DFT results

rutile titania, Tc-for-Ti substitution (Tc_Ti), charge -2, spin 3/2, about Cs symmetry, nucleus: Ti with 6 O at 1.87 to 2.02 Å, 3.56 Å from the atom with the most spin by HSE06 (remark: hardly checked against measurements for such a metal; this charge is never the stable one; much of the isotropic part may be the PAW potential's error; the orbital term is left out, and may be large) → principal titanium-47 hyperfine parameter closest to zero -0.59 MHz, principal titanium-47 hyperfine parameter of intermediate magnitude 0.64 MHz, largest-magnitude principal value of the ⁴⁷Ti hyperfine tensor 0.94 MHz, core-polarization (CP) term of the ⁴⁷Ti contact hyperfine interaction 2.11 MHz
tetragonal strontium titanium oxide, Na-for-Sr substitution adjacent to a Na-for-Sr substitution (Na_Sr–Na_Sr), charge -1, spin 1/2, about C1 symmetry, nucleus: Ti with 6 O at 1.84 to 2.09 Å, 2.07 Å from the atom with the most spin, mean of 2 alike by HSE06 (remark: this charge is never the stable one; some of the distortion may be the host's own) → principal titanium-47 hyperfine parameter closest to zero 2.84 MHz, principal titanium-47 hyperfine parameter of intermediate magnitude 3.41 MHz, largest-magnitude principal value of the ⁴⁷Ti hyperfine tensor 3.56 MHz, core-polarization (CP) term of the ⁴⁷Ti contact hyperfine interaction -1.28 MHz